r²SCAN+rVV10 predicts that Sb8Se9S3 in P-1 has an electron effective mass along a of 0.18 m₀, a me* at 5° from the (010) plane normal of 1.1 m₀ and an electron effective mass me* at 5° from the (001) normal of 3.1 m₀.
r²SCAN+rVV10 gives NbI2F2 in Immm a me*[001] of 2.8 m₀, an electron effective mass along a of 4.9 m₀ and an electron effective mass along b of 5.8 m₀.
DFT (r2SCAN) gives Zr4O5N2 in I4cm a me* in the ab plane of 0.80 m₀ and a me*[001] of 1.0 m₀.
r²SCAN+rVV10 gives Ba2AgGaSe5 in Cmc2_1 an electron effective mass along a of 0.20 m₀, a me*[001] of 1.7 m₀ and an electron effective mass along b of 4.2 m₀.
r²SCAN+rVV10 predicts that RbLaGe2Cl8 in P-1 has an electron effective mass me* at 14° from the (001) normal of 1.4 m₀, an electron effective mass at 19° from the b axis of 4.8 m₀ and an effective electron mass at 23° to the a direction of 12 m₀.
DFT (r2SCAN) gives Cs2HfMo3O12 in C2/c a me*[001] of 0.91 m₀ and an electron effective mass along b of 5.4 m₀.
DFT (r2SCAN) gives Ca3N2 in C2/m an effective mass of conduction electrons along a direction inclined 4° to the reciprocal lattice vector a* of 0.28 m₀, an electron effective mass along b of 0.35 m₀ and an electron effective mass along a direction 4° from [001] of 0.37 m₀.
r²SCAN+rVV10 gives Rb3Pd2Br7 in I4/mmm a me* in the ab plane of 0.79 m₀ and a me*[001] of 16 m₀.
r²SCAN+U gives LiCuMnCl6 in P4_2nm a me* in the ab plane of 4.2 m₀ and a me*[001] of 2.1 m₀.
r²SCAN+rVV10 predicts that AgSe3I in Pmna has a me*[001] of 0.31 m₀, an electron effective mass along b of 1.1 m₀ and an electron effective mass along a of 1.5 m₀.
DFT (r2SCAN) gives La3BS6 in Cmc2_1 an electron effective mass along a of 0.69 m₀, an electron effective mass along b of 2.0 m₀ and a me*[001] of 2.2 m₀.
r²SCAN+rVV10 gives Sr2AuP in R-3m a me* in the ab plane of 0.31 m₀ and a me*[001] of 0.24 m₀.
r²SCAN+rVV10 predicts that ScAgPo2 in P-3m1 has a me* in the ab plane of 0.50 m₀ and a me*[001] of 2.2 m₀.
DFT (r2SCAN) predicts that LiNbF6 in R-3 has a me* in the ab plane of 37 m₀ and a me*[001] of 23 m₀.
r²SCAN+rVV10 gives C16H23NO8 in P1 an electron effective mass along a of 7.3 m₀.
r²SCAN+rVV10 gives FrH2I in Pmmn an electron effective mass along a of 0.80 m₀, a me*[001] of 0.84 m₀ and an electron effective mass along b of 0.85 m₀.
DFT (r2SCAN) gives PaPuO4 in R-3m a me* in the ab plane of 3.1 m₀ and a me*[001] of 5.3 m₀.
DFT (r2SCAN) gives sodium orthothiosilicate in P-42_1c a me* in the ab plane of 0.33 m₀ and a me*[001] of 0.35 m₀.
r²SCAN+U predicts that ZnMnO3 in R-3 has a me* in the ab plane of 2.8 m₀ and a me*[001] of 1.7 m₀.
DFT (r2SCAN) predicts that FeGeSi30 in P1 has an electron effective mass along a direction 2° from [011] of 0.62 m₀, an electron effective mass along a direction 22° from [1−10] of 1.3 m₀ and an electron effective mass along a direction 15° from [11−1] of 2.6 m₀.
DFT (r2SCAN) predicts that O3-NaRhO2 has a me* in the ab plane of 0.87 m₀ and a me*[001] of 1.2 m₀.
r²SCAN+U gives Li7Fe5O12 in C2 an electron effective mass along b of 3.4 m₀ and an electron effective mass me* at 2° from the (001) normal of 14 m₀.
DFT (r2SCAN) gives Na2DyWO4(PO4) in Ibca an electron effective mass along a of 1.8 m₀, an electron effective mass along b of 4.9 m₀ and a me*[001] of 13 m₀.
r²SCAN+rVV10 predicts that PbNpBr6 in R-3 has a me* in the ab plane of 4.6 m₀ and a me*[001] of 3.6 m₀.
r²SCAN+rVV10 gives Rb2Cd2PdCl8 in C2/m an electron effective mass along b of 1.1 m₀.
r²SCAN+U gives Ba2SrFe2O6 in I4/mmm a me* in the ab plane of 1.2 m₀ and a me*[001] of 1.8 m₀.
DFT (r2SCAN) gives BaV2TeO8 in P21/c an electron effective mass along b of 12 m₀.
DFT (r2SCAN) gives TmP5O14 in C2/c an effective mass of conduction electrons along a direction inclined 3° to the reciprocal lattice vector a* of 0.52 m₀, an electron effective mass along b of 0.53 m₀ and an electron effective mass along a direction 3° from [001] of 0.60 m₀.
r²SCAN+U gives SrCuCo2F8 in Cmmm an electron effective mass along a of 6.6 m₀.
r²SCAN+rVV10 gives CsRb2Sb2Br9 in P-3m1 a me* in the ab plane of 0.44 m₀ and a me*[001] of 0.39 m₀.
r²SCAN+U predicts that Ba2FeTeO6 in C2/m has an effective mass of conduction electrons along a direction inclined 2° to the reciprocal lattice vector a* of 0.57 m₀, an electron effective mass along b of 0.58 m₀ and an electron effective mass along a direction 2° from [001] of 0.60 m₀.
r²SCAN+U+rVV10 gives MnSb2H4F16 in P-1 an electron effective mass me* at 18° from the (001) normal of 0.81 m₀, an electron effective mass along a direction 15° from [1−10] of 0.88 m₀ and an electron effective mass along a direction 29° from [110] of 0.91 m₀.